Formula & Symmetry & Case & Method & Average high-frequency dielectric constant & Isotropically averaged refractive index n(λ → ∞) \\
\hline
Ba1 Ca1 Cd1 Se3 & Cmcm, No. 63 & with the lattice vectors of BaCaCdS3 & r²SCAN+D3(BJ) & 5.885 & 2.426 \\